Compound, Symmetry, System, Method, Calculated band gap [eV], lab value
tetragonal Zr3Au2In, P4/mmm, -, HSE03+SOC, 0.00, -
Zn2SnO4, I-42d, -, DFT-HSE06, 2.73, -
tetragonal MgCd3S4, I-42m, -, evGW0@PBEsol, 2.76, -
rhombohedral KYSSe, R3m, -, DFT-HSE06, 2.96, -
Hf2Au3Li, P4mm, -, DFT-HSE06, 0.00, -
tetragonal Cd4MgS5, I-4m2, -, DFT-HSE06, 2.44, -
monoclinic In2Te5, C2/m, +0.75% uniaxial strain parallel to [010], HSE06+D3(BJ), 0.90, -
tetragonal CdAg2I4, I-42m, -, DD-r²SCANH, 3.64, -
orthorhombic BiAs3S6, Pmc2_1, -, DFT (LDA), 0.85, -
monoclinic AlBN2, Cm, -1.5% equibiaxial strain in (001), DSH, 4.88, -
Mg2AgGaTe4, I-42m, -, HISS, 2.57, -
In3Al2P2Sb3, R3m, -1.5% uniaxial strain along [1-100], DFT-PBEsol, 0.00, -
monoclinic LaScTa2O8, C2, -, GW (G0W0 from HSE06), 5.93, -
tetragonal Ag2Zn, I4/mmm, +1.2% equibiaxial strain in (100), HSE12s, 0.00, -
wurtzite BP, P63mc, -, M06-HF, 5.37, "BP (zincblende, F-43m): band gap = 2.1 eV (300 K)"
tetragonal LaRh2Si2N, I4/mmm, +1.5% equibiaxial strain in (100), DFT-PBEsol, 0.00, -
trigonal InAlP2, P3m1, -1.5% equibiaxial strain in (0001), DFT-HSE06, 2.05, "Al0.5In0.5P (alloy, F-43m): smallest direct gap = 2.61 eV (film, 6e+17 carriers per cm³, p-type cladding layer in laser structure, photoreflectance)"
monoclinic Au2SiS3, Cc, -, HSEsol+SOC, 2.37, -
Zn3Al, R-3m, -, HSE12s, 0.00, -
hexagonal MgLi5, P-62m, at the lattice parameters of MgSn5, DFT-PBEsol, 0.00, -
cubic TiTaMoAl, F-43m, -, DFT-HSE06, 0.00, -
tetragonal GaAl3As2Sb2, P-4m2, -, RS-DDH, 1.44, -
orthorhombic MgAg3, Pmmm, -, DFT (LDA), 0.00, -
monoclinic LaThN2I, P2_1/m, under an applied pressure of 2 GPa, DFT-r2SCAN, 2.39, -